DFT results

compound	space group	functional	result
MoSc6Sb2	P-62m, no. 189	DFT (r2SCAN)	Sc 3d partial density of states at the Fermi level per eV per Sc atom 0.50; Mo 4d partial density of states at the Fermi level per eV per Mo atom 0.075; Sb 5s partial density of states at the Fermi level per eV per Sb atom 0.008; Sb 5p partial density of states at the Fermi level per eV per Sb atom 0.052
RhY2Si2	C2/m, no. 12	DFT (r2SCAN)	Y 4d partial density of states at the Fermi level per eV per Y atom 0.49; Rh 4d partial density of states at the Fermi level per eV per Rh atom 0.47; Si 3p partial density of states at the Fermi level per eV per Si atom 0.21
RuNiYB2	I-4m2, no. 119	DFT (r2SCAN)	Y 4d partial density of states at the Fermi level per eV per Y atom 0.47; Ni 3d partial density of states at the Fermi level per eV per Ni atom 0.15; Ru 4d partial density of states at the Fermi level per eV per Ru atom 0.41; B 2p partial density of states at the Fermi level per eV per B atom 0.17
GeTe (germanium monotelluride)	R-3m, no. 166	r2SCAN+rVV10	Ge 4s partial density of states at the Fermi level per eV per Ge atom 0.019; Ge 4p partial density of states at the Fermi level per eV per Ge atom 0.039; Te 5s partial density of states at the Fermi level per eV per Te atom 0.004; Te 5p partial density of states at the Fermi level per eV per Te atom 0.041
Zr5Mg	Cmmm, no. 65	DFT (r2SCAN)	Zr 4d partial density of states at the Fermi level per eV per Zr atom 1.06
Co5Ni2Pt	Pmmn	DFT (r2SCAN)	Co 3d partial density of states at the Fermi level per eV per Co atom 0.59; Ni 3d partial density of states at the Fermi level per eV per Ni atom 0.54; Pt 5d partial density of states at the Fermi level per eV per Pt atom 0.39
AlGa3Rh2Sc2	Cm, no. 8	DFT (r2SCAN)	Sc 3d partial density of states at the Fermi level per eV per Sc atom 0.90; Rh 4d partial density of states at the Fermi level per eV per Rh atom 0.45; Ga 4s partial density of states at the Fermi level per eV per Ga atom 0.040; Ga 4p partial density of states at the Fermi level per eV per Ga atom 0.40; Al 3p partial density of states at the Fermi level per eV per Al atom 0.39
Al2Sc4Y	R-3m, no. 166	DFT (r2SCAN)	Y 4d partial density of states at the Fermi level per eV per Y atom 0.79; Sc 3d partial density of states at the Fermi level per eV per Sc atom 1.00; Al 3p partial density of states at the Fermi level per eV per Al atom 0.25